With MACE-MPA-0 (machine-learned potential), we obtain for Pb3ZrHf2O9 (P4/mmm) a ΔH_f of -2.6 eV atom⁻¹.

With PBE, we obtain for LiZrNbCo (Pmm2) a DOS within ~0.2 eV of E_F of 0.972 states/eV per atom.

Calculations on SnSi₃C₂Ge₂ (Cm) (uniaxial strain ε = +2% along [001]) with GFN1-xTB (tight binding) yield a DOS within ~0.2 eV of E_F of 0.081 states/eV per atom, a ΔE vs. the undeformed cell of 3.013 meV per atom and a uniaxial stress (+ tensile, − compressive) of 2.756 GPa.

Calculations on Re₄S₃Se₄Te (Cm) with LDA (remark: doubtful: it includes the strain energy of another functional's geometry) yield a ΔH_f of -0.3 eV atom⁻¹.